r²SCAN run on amorphous indium gallium oxide with an atomic In:Ga ratio of 1:5, Ga atom (bonded to 5 O at 1.84 to 2.28 Å), defect-free, melt-quenched sample 7 (remark: such values missed their lab check; a learned potential made the glass) finished: ⁷¹Ga C_Q = -25.5 MHz, quadrupole asymmetry parameter η = 0.45